Computed values

According to HISS, a Si vacancy near the interface of a HfO$_2$/SiO$_2$ stack on Si(001) (3.0 Å deep in Si, interface 1, top SiO$_2$/Si(001) interface) (remark: one site in one model; one charge is only metastable; a nearby site is lower; a lower state of another sort isn't counted; the same calculation in HSE06 missed its lab check) has a thermodynamic transition level ε(-1/-2) relative to the Si valence band maximum of 1.42 eV.

According to HSE06, S on Si's site near the interface of Si3N4 on Si(001) (3.3 Å into the Si from interface 1) (remark: one site in one model; this method missed its lab check) has a thermodynamic transition level ε(+2/+1) relative to the Si valence band maximum of 0.94 eV and a thermodynamic transition level ε(+1/0) relative to the Si valence band maximum of 1.00 eV.

According to HSE06, a Si vacancy near the interface of Al2O3 on Si(001) (3.0 Å into the Si from interface 2, the lower (001) face of Si against Al2O3, at a site bonded to 4 Si) (remark: one site in one model; one charge is only metastable; a nearby site is lower; a lower state of another sort isn't counted; this method missed its lab check) has a thermodynamic transition level ε(+2/+1) relative to the Si valence band maximum of -0.25 eV, an E$_{CBM}$(Si) − ε(+2/+1) of 1.38 eV, a Fermi level above the amorphous Al$_2$O$_3$ VBM at which charge states +2 and +1 have equal formation energy of 3.17 eV and an E$_{CBM}$(a-Al$_2$O$_3$) − ε(+2/+1) of 2.27 eV.

At the r2SCAN level, an O vacancy complexed with added hydrogen near the interface of a SiO$_2$ film with its Si(001) substrate (within non-crystalline SiO$_2$, 0.5 Å from interface no. 1) (remark: one site in one model; one charge is only metastable; the passivant doesn't stay bonded at the defect; its rebonding leaves an atom further out short of a bond; the same calculation in HSE06 missed its lab check) shows a thermodynamic transition level ε(+3/+2) relative to the Si valence band maximum of -0.26 eV, a thermodynamic transition level ε(+3/+1) relative to the Si valence band maximum of -1.68 eV and a thermodynamic transition level ε(+2/+1) relative to the Si valence band maximum of -3.09 eV.

At the HSE06 level, a Si monovacancy near the interface between Si$_4$O$_5$N$_2$ and Si(001) (5.1 Å deep on the Si side of interface 1, 4 Si bonds at the site) (remark: one site in one model; one charge is only metastable; this method missed its lab check) shows a thermodynamic transition level ε(-1/-2) relative to the Si valence band maximum of 1.25 eV, an E$_{CBM}$(Si) − ε(-1/-2) of -0.12 eV, a Fermi level above the amorphous Si$_4$O$_5$N$_2$ VBM at which charge states -1 and -2 have equal formation energy of 3.76 eV and an E$_{CBM}$(a-Si$_4$O$_5$N$_2$) − ε(-1/-2) of 2.25 eV.

According to HISS, an O vacancy complexed with added sulfur near the interface of a HfO$_2$ film with its Si(001) substrate (0.3 Å from the upper (001) face of Si, interface 1, into amorphous HfO$_2$) (remark: one site in one model; a metastable level in HSE06; includes a wider rearrangement of the stack; the same calculation in HSE06 missed its lab check) has a thermodynamic transition level ε(+2/+1) relative to the Si valence band maximum of 1.32 eV.